C diffusing outward at the Ti(0001) surface, 1.9 C atoms/nm², from its most stable site up to 2.15 Å deep to that on the surface; RPBE + harmonic transition-state theory on rescaled rev-vdW-DF2 geometries and vibrations (remark: the same calculation in rev-vdW-DF2 missed its lab check; magnetic, but relaxed without spin); log10 of the rate constant in s⁻¹ (200 °C): 3.3; log10 of the rate constant in s⁻¹ (300 °C): 5.1; log10 of the rate constant in s⁻¹ (400 °C): 6.3
indiffusion of atomic fluorine at the silicon/titanium-terminated Ti5Si3(0001) surface, the most weakly bound atom of an adsorbed layer of 10.4 F atoms/nm² (5 per cell), with the others left on the surface, from its most stable site on the surface to that up to 2.15 Å deep; r2SCAN+rVV10 + harmonic transition-state theory on rescaled rev-vdW-DF2 geometries and vibrations (remark: not checked against measurements; the slab may have a lower magnetic state; metastable, as a structure with one of the layer's atoms under the surface lies lower); log10 of the rate constant in s⁻¹ (200 °C): 0.0; log10 of the rate constant in s⁻¹ (300 °C): 2.2; log10 of the rate constant in s⁻¹ (400 °C): 3.8
indiffusion of atomic fluorine at the silicon/titanium-terminated TiSi(210) surface, axes b < c < a, 1.0 F atoms/nm², from its most stable site up to 2.15 Å deep to that 2.15 to 4.3 Å deep; BEEF-vdW + harmonic transition-state theory on rescaled rev-vdW-DF2 geometries and vibrations (remark: not checked against measurements; a host atom moved far off its site; the saddle leads to a state with a displaced host atom); log10 of the rate constant in s⁻¹ (200 °C): 0.7; log10 of the rate constant in s⁻¹ (300 °C): 2.8; log10 of the rate constant in s⁻¹ (400 °C): 4.3
B diffusing outward at the Ru(10-10) surface, 1.4 B atoms/nm², from its most stable site up to 2.15 Å deep to that on the surface; r2SCAN+rVV10 + harmonic transition-state theory on rescaled rev-vdW-DF2 geometries and vibrations (remark: not checked against measurements; a host atom moved far off its site); log10 of the rate constant in s⁻¹ (200 °C): 4.7; log10 of the rate constant in s⁻¹ (300 °C): 6.1; log10 of the rate constant in s⁻¹ (400 °C): 7.1
Si diffusion into the Pt(111) surface, 2.1 Si atoms/nm², from its most stable site on the surface to that up to 2.15 Å deep; r2SCAN+rVV10 + harmonic transition-state theory on rescaled rev-vdW-DF2 geometries and vibrations (remark: not checked against measurements; a lower route may have been missed; the saddle leads to a state with a displaced host atom); log10 of the rate constant in s⁻¹ (200 °C): 4.1; log10 of the rate constant in s⁻¹ (300 °C): 5.5; log10 of the rate constant in s⁻¹ (400 °C): 6.6
inward diffusion of B at the Mo/Si-terminated tetragonal MoSi2(110) surface, 1.9 B atoms/nm², from its most stable site up to 2.15 Å deep to that 2.15 to 4.3 Å deep; rev-vdW-DF2 + harmonic transition-state theory (remark: not checked against measurements; metastable, as a structure with a displaced host atom lies lower; the saddle leads to a state with a displaced host atom); log10 of the rate constant in s⁻¹ (200 °C): -6.6; log10 of the rate constant in s⁻¹ (300 °C): -3.2; log10 of the rate constant in s⁻¹ (400 °C): -0.8
outward migration of atomic oxygen at the silicon-terminated (021) surface of ZrSi2, axes c < a < b, the most weakly bound atom of an adsorbed layer of 9.8 O atoms/nm² (6 per cell), with the others left on the surface, from its most stable site 2.58 to 5.16 Å deep to that up to 2.58 Å deep; BEEF-vdW + harmonic transition-state theory on rescaled rev-vdW-DF2 geometries and vibrations (remark: not checked against measurements); log10 of the rate constant in s⁻¹ (200 °C): 1.9; log10 of the rate constant in s⁻¹ (300 °C): 3.8; log10 of the rate constant in s⁻¹ (400 °C): 5.2
F diffusing outward at the Mo(111) surface, the most weakly bound atom of an adsorbed layer of 5.8 F atoms/nm² (3 per cell), with the others left on the surface, from its most stable site up to 2.15 Å deep to that on the surface; rev-vdW-DF2 + harmonic transition-state theory (remark: not checked against measurements; a lower route may have been missed); log10 of the rate constant in s⁻¹ (200 °C): 10.2; log10 of the rate constant in s⁻¹ (300 °C): 10.7; log10 of the rate constant in s⁻¹ (400 °C): 11.0
N migration toward the Al/Ru-terminated (110) face of RuAl from just beneath it, the most weakly bound atom of an adsorbed layer of 5.3 N atoms/nm² (4 per cell), with the others left on the surface, from its most stable site up to 2.15 Å deep to that on the surface; r2SCAN+rVV10 + harmonic transition-state theory on rescaled rev-vdW-DF2 geometries and vibrations (remark: not checked against measurements; the slab may have a lower magnetic state); log10 of the rate constant in s⁻¹ (200 °C): 7.2; log10 of the rate constant in s⁻¹ (300 °C): 8.2; log10 of the rate constant in s⁻¹ (400 °C): 8.9
GeSe2 (amorphous), reaction Se-Se + HCl → Se-Cl + H-Se of one molecule with one Se-Se bond, at one 2.34 Å bond picked for a low transition state and for a low product, with the attacked Se bonded to 1 Se and 1 Ge, and the leaving Se to 1 Se and 1 Ge at an angle of 101° to the bond; transition-state theory on r2SCAN+rVV10 (remark: not checked against measurements; a learned potential made the glass; other bonds change too; may be several orders of magnitude too high; the highest of 2 saddles; the attacked bond doesn't fully break; no tunnelling or back reaction); log10 of the rate constant in s⁻¹ (once the molecule is beside the bond, 25 °C): -10.1
inward fluorine diffusion at NiAl(100) (Al-terminated), the most weakly bound atom of an adsorbed layer of 4.5 F atoms/nm² (3 per cell), with the others left on the surface, from its most stable site up to 2.15 Å deep to that 2.15 to 4.3 Å deep; rev-vdW-DF2 + harmonic transition-state theory (remark: not checked against measurements; metastable, as a structure with another adatom moved lies lower); log10 of the rate constant in s⁻¹ (200 °C): 1.1; log10 of the rate constant in s⁻¹ (300 °C): 3.1; log10 of the rate constant in s⁻¹ (400 °C): 4.5
SnO2 (amorphous), reaction Sn-O + NH3 → Sn-NH2 + H-O of one molecule with one Sn-O bond, at one 2.06 Å bond picked as typical, with the attacked Sn bonded to 5 O, and the leaving O to 3 Sn at angles of 119° and 131° to the bond; transition-state theory on r2SCAN+rVV10 (remark: not checked against measurements; a learned potential made the glass; other bonds change too; the search is unsure in glasses with a metal; no tunnelling or back reaction); log10 of the rate constant in s⁻¹ (once the molecule is beside the bond, 400 °C): 8.6; log10 of the rate per bond in s⁻¹ (in equilibrium with the gas at 1 bar, 400 °C): -15.9; log10 of the rate constant in s⁻¹ (once the molecule is beside the bond, 900 °C): 10.6; log10 of the rate per bond in s⁻¹ (in equilibrium with the gas at 1 bar, 900 °C): -7.3
Nb2O5 (amorphous), reaction Nb-O + HF → Nb-F + H-O of one molecule with one Nb-O bond, at one 1.9 Å bond picked as typical, with the attacked Nb bonded to 6 O, and the leaving O to 3 Nb at angles of 106° and 131° to the bond; transition-state theory on r2SCAN+rVV10 (remark: not checked against measurements; a learned potential made the glass; other bonds change too; the search is unsure in glasses with a metal; includes the molecule's move from another atom, where it may react more easily; the attacked bond doesn't fully break; no tunnelling or back reaction); log10 of the rate constant in s⁻¹ (once the molecule is beside the bond, 400 °C): 8.2; log10 of the rate constant in s⁻¹ (once the molecule is beside the bond, 900 °C): 10.0
amorphous Si28B24N54C8H10 cell representing SiBCN with 8 at.% H, reaction B-C + CH3OH → B-OCH3 + H-C of one molecule with one B-C bond, at one 1.55 Å bond picked as typical, with the attacked B bonded to 2 N and 1 C, and the leaving C to 2 B and 2 Si at angles of 99°, 111° and 118° to the bond; transition-state theory on r2SCAN+rVV10 (remark: not checked against measurements; the glass is a bond-switching model; this glass's gap and easiest reactions may be those of defects; may be several orders of magnitude too high; no tunnelling or back reaction); log10 of the rate constant in s⁻¹ (once the molecule is beside the bond, 25 °C): -27.6; log10 of the rate per bond in s⁻¹ (in equilibrium with the gas at 1 bar, 25 °C): -27.6
H diffusing outward at the Rh(100) surface, the most weakly bound atom of an adsorbed layer of 15.5 H atoms/nm² (9 per cell), with the others left on the surface, from its most stable site up to 2.15 Å deep to that on the surface, no tunneling; rev-vdW-DF2 + harmonic transition-state theory (remark: not checked against measurements); log10 of the rate constant in s⁻¹ (200 °C): 9.6; log10 of the rate constant in s⁻¹ (300 °C): 10.1; log10 of the rate constant in s⁻¹ (400 °C): 10.5
inward carbon diffusion at ScSi(010) (Sc-terminated), axes c < a < b, 1.7 C atoms/nm², from its most stable site up to 2.15 Å deep to that 2.15 to 4.3 Å deep; RPBE + harmonic transition-state theory on rescaled rev-vdW-DF2 geometries and vibrations (remark: not checked against measurements; a host atom moved far off its site); log10 of the rate constant in s⁻¹ (200 °C): -3.7; log10 of the rate constant in s⁻¹ (300 °C): -0.9; log10 of the rate constant in s⁻¹ (400 °C): 1.1